First-principles data

## LaAg3Al (space group I4mm)
DFT-r2SCAN results
5d orbital population per La atom (occupied states): 2.1
barycentre of the filled part of the La 5d band referenced to the Fermi energy: -2.12 eV
4f orbital population per La atom (occupied states): 0.1
barycentre of the filled part of the La 4f band referenced to the Fermi energy: -1.63 eV
4d orbital population per Ag atom (occupied states): 9.8
barycentre of the filled part of the Ag 4d band referenced to the Fermi energy: -5.16 eV

## HgPd2PtO6 (space group Cmmm)
DFT-r2SCAN results
2p orbital population per O atom (occupied states): 4.9
barycentre of the filled part of the O 2p band referenced to the Fermi energy: -4.63 eV

## La3MgFe8 (space group R3m)
DFT-r2SCAN results
5d orbital population per La atom (occupied states): 2.9
barycentre of the filled part of the La 5d band referenced to the Fermi energy: -2.35 eV
4f orbital population per La atom (occupied states): 0.2
barycentre of the filled part of the La 4f band referenced to the Fermi energy: -1.48 eV
3d orbital population per Fe atom (occupied states): 6.7
barycentre of the filled part of the Fe 3d band referenced to the Fermi energy: -2.48 eV

## BaSrY4Cu2O10 (space group Pmc21)
r²SCAN+U results
2p orbital population per O atom (occupied states): 5.1
occupied O 2p band center relative to the valence band maximum: -1.98 eV

## LaYRhPd (space group F-43m)
DFT-r2SCAN results
4d orbital population per Rh atom (occupied states): 8.4
barycentre of the filled part of the Rh 4d band referenced to the Fermi energy: -2.27 eV
4d orbital population per Pd atom (occupied states): 9.2
barycentre of the filled part of the Pd 4d band referenced to the Fermi energy: -3.43 eV

## Sc6As3Se2S (space group C2/m)
DFT-r2SCAN results
3d orbital population per Sc atom (occupied states): 1.9
barycentre of the filled part of the Sc 3d band referenced to the Fermi energy: -3.34 eV
4s orbital population per As atom (occupied states): 1.6
barycentre of the filled part of the As 4s band referenced to the Fermi energy: -11.67 eV
4p orbital population per As atom (occupied states): 4.1
barycentre of the filled part of the As 4p band referenced to the Fermi energy: -3.50 eV

## C17H19ClN2Ti (space group P-1)
r²SCAN+rVV10 results
2p orbital population per C atom (occupied states): 2.9
occupied C 2p band center relative to the valence band maximum: -4.91 eV
3p orbital population per Cl atom (occupied states): 5.5
occupied Cl 3p band center relative to the valence band maximum: -2.66 eV

## Ca2PtCu3Al4 (space group P-4m2)
DFT-r2SCAN results
5d orbital population per Pt atom (occupied states): 9.1
barycentre of the filled part of the Pt 5d band referenced to the Fermi energy: -3.89 eV
3d orbital population per Cu atom (occupied states): 9.7
barycentre of the filled part of the Cu 3d band referenced to the Fermi energy: -3.45 eV
3p orbital population per Al atom (occupied states): 2.6
barycentre of the filled part of the Al 3p band referenced to the Fermi energy: -2.79 eV

## Ti2V3Al2 (space group C2/m)
DFT-r2SCAN results
3d orbital population per Ti atom (occupied states): 2.9
barycentre of the filled part of the Ti 3d band referenced to the Fermi energy: -1.62 eV
3d orbital population per V atom (occupied states): 3.9
barycentre of the filled part of the V 3d band referenced to the Fermi energy: -1.74 eV
3p orbital population per Al atom (occupied states): 2.6
barycentre of the filled part of the Al 3p band referenced to the Fermi energy: -2.90 eV

## InNbB2O6 (space group Pmn21)
DFT-r2SCAN results
5s orbital population per In atom (occupied states): 1.8
occupied In 5s band center relative to the valence band maximum: -1.52 eV
5p orbital population per In atom (occupied states): 0.5
occupied In 5p band center relative to the valence band maximum: -2.95 eV
4d orbital population per Nb atom (occupied states): 2.6
occupied Nb 4d band center relative to the valence band maximum: -4.60 eV

## La2CuSiN (space group P21/m)
DFT-r2SCAN results
3p orbital population per Si atom (occupied states): 3.3
barycentre of the filled part of the Si 3p band referenced to the Fermi energy: -1.78 eV
2p orbital population per N atom (occupied states): 4.0
barycentre of the filled part of the N 2p band referenced to the Fermi energy: -3.18 eV

## AgIn2GaSn (space group P4/nmm)
DFT-r2SCAN results
4s orbital population per Ga atom (occupied states): 1.3
barycentre of the filled part of the Ga 4s band referenced to the Fermi energy: -5.49 eV
4p orbital population per Ga atom (occupied states): 1.8
barycentre of the filled part of the Ga 4p band referenced to the Fermi energy: -4.00 eV
5s orbital population per Sn atom (occupied states): 1.5
barycentre of the filled part of the Sn 5s band referenced to the Fermi energy: -6.64 eV

## CePuMg2Hg4 (space group R-3m)
DFT-r2SCAN results
5d orbital population per Ce atom (occupied states): 3.0
barycentre of the filled part of the Ce 5d band referenced to the Fermi energy: -2.19 eV
4f orbital population per Ce atom (occupied states): 1.2
barycentre of the filled part of the Ce 4f band referenced to the Fermi energy: -0.46 eV
6d orbital population per Pu atom (occupied states): 3.5
barycentre of the filled part of the Pu 6d band referenced to the Fermi energy: -2.56 eV

## Y3Rh2 (space group P-3m1)
DFT-r2SCAN results
4d orbital population per Y atom (occupied states): 2.0
barycentre of the filled part of the Y 4d band referenced to the Fermi energy: -2.01 eV
4d orbital population per Rh atom (occupied states): 8.4
barycentre of the filled part of the Rh 4d band referenced to the Fermi energy: -2.44 eV

## BaSc(AsO4)2 (space group C2/m)
DFT-r2SCAN results
5p orbital population per Ba atom (occupied states): 5.9
occupied Ba 5p band center relative to the valence band maximum: -10.19 eV
3d orbital population per Sc atom (occupied states): 1.1
occupied Sc 3d band center relative to the valence band maximum: -3.00 eV
4s orbital population per As atom (occupied states): 0.5
occupied As 4s band center relative to the valence band maximum: -7.99 eV

## Pt5Cu3 (space group R-3m)
DFT-r2SCAN results
5d orbital population per Pt atom (occupied states): 9.0
barycentre of the filled part of the Pt 5d band referenced to the Fermi energy: -3.45 eV
3d orbital population per Cu atom (occupied states): 9.8
barycentre of the filled part of the Cu 3d band referenced to the Fermi energy: -2.24 eV

## LaTiAs2 (space group R-3m)
DFT-r2SCAN results
5d orbital population per La atom (occupied states): 2.1
4f orbital population per La atom (occupied states): 0.2
barycentre of the filled part of the La 4f band referenced to the Fermi energy: -1.91 eV
3d orbital population per Ti atom (occupied states): 2.7
barycentre of the filled part of the Ti 3d band referenced to the Fermi energy: -2.29 eV
4s orbital population per As atom (occupied states): 1.5

## C7H4BrF2NO (space group P212121)
r²SCAN+rVV10 results
2p orbital population per N atom (occupied states): 3.8
occupied N 2p band center relative to the valence band maximum: -5.69 eV
4p orbital population per Br atom (occupied states): 5.0
occupied Br 4p band center relative to the valence band maximum: -2.16 eV
2p orbital population per F atom (occupied states): 5.3
occupied F 2p band center relative to the valence band maximum: -5.85 eV

## Ag2MoO4 (space group Fd-3m)
DFT-r2SCAN results
4d orbital population per Ag atom (occupied states): 9.9
occupied Ag 4d band center relative to the valence band maximum: -1.55 eV
4d orbital population per Mo atom (occupied states): 3.5
occupied Mo 4d band center relative to the valence band maximum: -4.84 eV
2p orbital population per O atom (occupied states): 4.8
occupied O 2p band center relative to the valence band maximum: -3.43 eV

## Ga2NpCl6 (space group P42/mnm)
r²SCAN+U results
3p orbital population per Cl atom (occupied states): 5.3
occupied Cl 3p band center relative to the valence band maximum: -2.80 eV

## K2CdCl3F (space group Immm)
r²SCAN+rVV10 results
3p orbital population per K atom (occupied states): 6.0
occupied K 3p band center relative to the valence band maximum: -11.39 eV
4d orbital population per Cd atom (occupied states): 10
occupied Cd 4d band center relative to the valence band maximum: -6.07 eV
3p orbital population per Cl atom (occupied states): 5.7
occupied Cl 3p band center relative to the valence band maximum: -1.08 eV

## HfPt2Al3 (space group Pmc21)
DFT-r2SCAN results
5d orbital population per Hf atom (occupied states): 2.9
barycentre of the filled part of the Hf 5d band referenced to the Fermi energy: -3.00 eV
5d orbital population per Pt atom (occupied states): 9.0
barycentre of the filled part of the Pt 5d band referenced to the Fermi energy: -4.49 eV
3p orbital population per Al atom (occupied states): 2.2
barycentre of the filled part of the Al 3p band referenced to the Fermi energy: -4.02 eV

## La2YScO (space group P4/mmm)
r²SCAN+rVV10 results
3d orbital population per Sc atom (occupied states): 1.5
barycentre of the filled part of the Sc 3d band referenced to the Fermi energy: -0.62 eV
2p orbital population per O atom (occupied states): 4.8
barycentre of the filled part of the O 2p band referenced to the Fermi energy: -5.11 eV

## C7H10O6 (space group P21)
r²SCAN+rVV10 results
2p orbital population per C atom (occupied states): 2.5
occupied C 2p band center relative to the valence band maximum: -4.96 eV
1s orbital population per H atom (occupied states): 0.6
occupied H 1s band center relative to the valence band maximum: -4.90 eV
2p orbital population per O atom (occupied states): 4.6
occupied O 2p band center relative to the valence band maximum: -3.46 eV

## lead hexacyanoferrate(II) (Pb2Fe(CN)6) (space group P-3)
r²SCAN+rVV10 results
6s orbital population per Pb atom (occupied states): 1.9
occupied Pb 6s band center relative to the valence band maximum: -5.84 eV
6p orbital population per Pb atom (occupied states): 1.0
occupied Pb 6p band center relative to the valence band maximum: -4.08 eV
3d orbital population per Fe atom (occupied states): 6.8
occupied Fe 3d band center relative to the valence band maximum: -1.55 eV

## Mg4RuPtSi2 (space group P-6m2)
DFT-r2SCAN results
4d orbital population per Ru atom (occupied states): 7.9
barycentre of the filled part of the Ru 4d band referenced to the Fermi energy: -2.16 eV
5d orbital population per Pt atom (occupied states): 9.2
barycentre of the filled part of the Pt 5d band referenced to the Fermi energy: -4.51 eV
3p orbital population per Si atom (occupied states): 3.4
barycentre of the filled part of the Si 3p band referenced to the Fermi energy: -3.53 eV

## SrTiAsF (space group P4/nmm)
DFT-r2SCAN results
2p orbital population per F atom (occupied states): 5.8
barycentre of the filled part of the F 2p band referenced to the Fermi energy: -6.64 eV

## La3Pd3Ag (space group C2/m)
DFT-r2SCAN results
4d orbital population per Ag atom (occupied states): 9.8
barycentre of the filled part of the Ag 4d band referenced to the Fermi energy: -5.11 eV

## GaNb2F11 (space group Ibam)
DFT-r2SCAN results
4s orbital population per Ga atom (occupied states): 1.9
occupied Ga 4s band center relative to the valence band maximum: -0.74 eV
4p orbital population per Ga atom (occupied states): 0.3
occupied Ga 4p band center relative to the valence band maximum: -4.79 eV
4d orbital population per Nb atom (occupied states): 2.2
occupied Nb 4d band center relative to the valence band maximum: -5.77 eV

## La2Pd6BSb (space group R-3m)
DFT-r2SCAN results
5d orbital population per La atom (occupied states): 1.9
barycentre of the filled part of the La 5d band referenced to the Fermi energy: -2.74 eV
4f orbital population per La atom (occupied states): 0.2
barycentre of the filled part of the La 4f band referenced to the Fermi energy: -2.44 eV
4d orbital population per Pd atom (occupied states): 9.2
barycentre of the filled part of the Pd 4d band referenced to the Fermi energy: -3.27 eV

## MgPd4Cu (space group C2/m)
DFT-r2SCAN results
4d orbital population per Pd atom (occupied states): 9.5
barycentre of the filled part of the Pd 4d band referenced to the Fermi energy: -2.46 eV
3d orbital population per Cu atom (occupied states): 9.8
barycentre of the filled part of the Cu 3d band referenced to the Fermi energy: -2.17 eV

## LaPd6As4 (space group P-6m2)
DFT-r2SCAN results
4s orbital population per As atom (occupied states): 1.6
barycentre of the filled part of the As 4s band referenced to the Fermi energy: -11.71 eV
4p orbital population per As atom (occupied states): 3.5
barycentre of the filled part of the As 4p band referenced to the Fermi energy: -4.29 eV